1. MgAgPdPt (Pmmm): PBEsol electronic density of states near the Fermi level (within about 0.2 eV) 0.402 states/eV per atom, average Fermi velocity 6.555 10⁵ m/s, shear modulus (VRH average) 59.70 GPa, modulus of elasticity (Hill average) 158.2 GPa, Drude ħω_p (rms average over x, y and z) 6.280 eV, orientation-averaged ρλ product 10.23 10⁻¹⁶ Ω m²
2. Zn₅MgO₆ (P31m): PBEsol formation energy per atom -1.70 eV per atom